First-principles data

With revTPSS, we obtain for AlNbO4 (aluminium niobate) (P-4m2) (remark: doubtful) an electron effective mass of 0.72 electron masses.
With rigid-ion Morse (force field), we obtain for ZnSnO3 (zinc tin trioxide) (R32) ((0001)-plane biaxial strain: +2%) an energy relative to the unstrained cell of 8.410 meV/atom and a mean in-plane stress, positive in tension of 5.861 GPa.
Calculations on TaIrSi2 (Pmn21) with revPBE (remark: doubtful: it includes the strain energy of another functional's geometry) yield a formation energy of -0.37 eV per atom.
With PET-MAD-S 1.6 (machine-learned potential), we obtain for Rb2PdCl4 (rubidium tetrachloropalladate(II)) (P4/mmm) ((001)-plane biaxial strain: +0.8%) an energy relative to the unstrained cell of 0.368 meV/atom and a mean in-plane stress, positive in tension of 0.209 GPa.